| formula | symmetry | method | splitting of the top two valence bands [eV] |
|---|---|---|---|
| CrTi$_3$(PO$_4$)$_6$ | R3 | r²SCAN | 0.00 |
| Ba2H3I | P-3m1 | r²SCAN | 2.10 |
| LaAuO$_2$ | P6$_3$/mmc | r²SCAN | 0.00 |
| LiEr2(SO4)2F3 | Pbcn | r²SCAN | 0.00 |
| TeAt$_3$ | C2/m | r2SCAN+rVV10 | 0.36 |
| Bi2Se3 | R-3c | r2SCAN+rVV10 | 0.15 |
| Cs$_2$KLuSb$_2$ | Ibam | r2SCAN+rVV10 | 0.30 |
| Li$_2$GaAlTe$_4$ | I-4 | r2SCAN+rVV10 | 0.12 |
| RbPaSeS$_2$ | P4/mmm | r2SCAN+rVV10 | 0.00 |
| Li3CuO3 | P42/mnm | r²SCAN | 0.00 |
| Rb$_4$BeH$_6$ | Cm | r²SCAN | 0.27 |
| AgAlBr$_3$Cl | P1 | r2SCAN+rVV10 | 0.03 |
| AgCu3In4Te8 | P1 | r2SCAN+rVV10 | 0.00 |
| C8H30N4O24Sc2 | P-1 | r2SCAN+rVV10 | 0.01 |
| Rb$_2$KAu$_3$Bi$_2$ | R-3m | r2SCAN+rVV10 | 0.13 |
| beta-lithium hexafluoroaluminate | - | r²SCAN | 0.00 |
| Sr(N3)Br | P21/m | r²SCAN | 0.00 |
| lutetium pyrosilicate (Lu$_2$Si$_2$O$_7$) | C2/m | r²SCAN | 0.09 |
| C$_{17}$H$_{11}$NO | Pc | r2SCAN+rVV10 | 0.00 |
| PbMg(SO4)2 | C2/m | r²SCAN | 0.00 |
| YbAlPO | Pmc2$_1$ | r²SCAN | 0.00 |
| CsCeReN4 | P21/m | r²SCAN | 0.02 |
| Pb$_3$Bi$_2$Te$_6$ | R-3m | r2SCAN+rVV10 | 0.08 |
| YAuSnTe$_3$ | P2$_1$/m | r2SCAN+rVV10 | 0.17 |